Computed values

With HSE06 hybrid DFT, we obtain for Cs2CeI2Br4 (No. 139) a theoretical band gap of 2.08 eV.

Calculations on AgAsS2 (No. 15) with r2SCAN + spin-orbit coupling yield a valence spin splitting of 0.00 meV, a valence spin splitting coefficient α of 0.00 eV Å, a conduction spin splitting of 0.00 meV and a conduction spin splitting coefficient α of 0.00 eV Å.

With r2SCAN meta-GGA, we obtain for SrAgZnGe2 (No. 119) a colour CIELAB (L*) of 73, a colour CIELAB (a*) of 2, a colour CIELAB (b*) of -4 and a colour CIELAB (C*) of 5.

Calculations on CaRhIrP2 (No. 12) with r2SCAN meta-GGA yield an electrons per atom (filled shells, Rh 4d) of 8.3, a band centre from the Fermi level (filled shells, Rh 4d) of -3.55 eV, an electrons per atom (filled shells, Ir 5d) of 7.9, a band centre from the Fermi level (filled shells, Ir 5d) of -3.95 eV, an electrons per atom (filled shells, P 3p) of 3.7 and a band centre from the Fermi level (filled shells, P 3p) of -4.75 eV.

Calculations on ordered Mg0.5Cd0.5Te (No. 6) with r2SCAN+rVV10 shifted to the HSE06 gap yield a refractive index at 589 nm (perpendicular to the bc plane) of 2.69, a refractive index at 589 nm (along b) of 2.77 and a refractive index at 589 nm (along c) of 2.80.

Calculations on La2Sc2Si2C (No. 139) with r2SCAN meta-GGA yield a wavelength (dip in reflectance) of 420 nm and a reflectance (dip in reflectance) of 37 %.

With r2SCAN meta-GGA, we obtain for NbMnFeSn (F-43m) a mean Bader charge (Nb) of 0.61 e, a mean Bader charge (Mn) of -0.04 e, a mean Bader charge (Fe) of -0.23 e and a mean Bader charge (Sn) of -0.34 e.

With r2SCAN meta-GGA, we obtain for Pd14PtSe (No. 38) a volume of 15.2 Å³ per atom.

With r2SCAN meta-GGA, we obtain for Sr3MgZn (No. 63) a volume of 37.5 Å³ per atom.

Calculations on zeta-CoZn13 with r2SCAN meta-GGA yield a width of hyperbolic range of 0.00 eV and a mean interband ε2 from 800 to 2500 nm of 43.

With r2SCAN+U, we obtain for Mg2MnIrO6 (No. 146) a mean Bader basin volume (Mg) of 4.6 Å³, a mean Bader basin volume (Mn) of 7.4 Å³, a mean Bader basin volume (Ir) of 11.7 Å³ and a mean Bader basin volume (O) of 12.1 Å³.

With r2SCAN meta-GGA, we obtain for Zr3PdPt2Zn2Al (Amm2) an elastic constant (C11) of 176 GPa, an elastic constant (C12) of 132 GPa, an elastic constant (C13) of 135 GPa, an elastic constant (C22) of 238 GPa, an elastic constant (C23) of 112 GPa and an elastic constant (C33) of 231 GPa.